Computed values

| Crystal | Symmetry | Case | Method | Remark | Result |
|---|---|---|---|---|---|
| OH-terminated α-cristobalite SiO2(101) with 4.9 OH nm⁻² as single silanols | - | reaction O-Pd(acac)* + N2H4 → O-Pd(NHNH2)* + Hacac (co-reactant's ligand exchange; following O-H* + Pd(acac)2 → O-Pd(acac)* + Hacac; the grafted Pd is bonded to one O and one OH of the surface), simulation box cross-sectional area: 1.63 nm2 | HSE06-D3(BJ)//r2SCAN+rVV10 | not checked against measurements | ΔE from infinitely separated reactants to infinitely separated products for the best of the sites tested 0.23 eV; energy change on going from infinitely separated reactants to surface-bound products, before any desorb -0.11 eV |
| 4H-SiC | P63mc | interstitial Mo, 4H polytype, charge +1, spin 1/2, about C3v symmetry, nucleus: Si with 4 C at 1.88 to 1.89 Å, 3.67 Å from the atom with the most spin, mean of 3 alike | PBEsol on HSE06 geometries | the isotropic part lacks core polarization | ²⁹Si Fermi contact term -10.4 MHz; A_dip(²⁹Si) (A∥ = A_iso + 2A_dip) -1.21 MHz |
| Si(SiH3)3-SiH3 + HF + H3O⁺ (aqueous Si–Si cleavage, Si cluster model) | - | extra explicit H2O: 3, etchant: 1 mol/L, preassociated, pathway: direct, no adduct | ωB97M-V/SMD//B3LYP-D4 | this method missed its lab check; the change with temperature is unreliable | ΔG‡ at 80 °C (maximum rise in G from the reactants or any prior minimum) 180.8 kJ/mol; lg(k/s⁻¹) per bond from Eyring theory at 80 °C and c(preassociated etchant) = 1 mol/L -13.9 |
| rutile (TiO2) | - | Ru-on-Ti substitution (Ru_Ti), charge -1, spin 1/2, about D2h symmetry, nucleus: O with 3 Ti at 1.93 to 2.01 Å, 4.08 Å from the atom with the most spin, mean of 8 alike | r2SCAN on HSE06 geometries | in a test radical the isotropic part was over 25% off the all-electron value | ¹⁷O A_iso -0.51 MHz; axial component of the ¹⁷O hyperfine tensor, (A∥ − A_iso)/2 -0.41 MHz |